Computed values

Compound & System & Method & Remark & a$_{iso}$(⁹¹Zr) [MHz] \\
\hline
baddeleyite (ZrO$_{2}$) & complex formed by a hydrogen interstitial defect and a hydrogen interstitial defect ($\mathrm{H_{i}}$–$\mathrm{H_{i}}$), charge +1, spin 1/2, about C1 symmetry, nucleus: Zr with 7 O at 2.07 to 2.27 Å, 3.25 Å from the atom with the most spin & r2SCAN on HSE06 geometries & hardly checked against measurements for such a metal; this charge is never the stable one; much of the isotropic part may be the PAW potential's error; the isotropic part is numerically unsure by about 3 MHz; the orbital term is left out, and may be large; the isotropic part lacks core polarization; in a test radical the isotropic part was over 25% off the all-electron value & 24.3 \\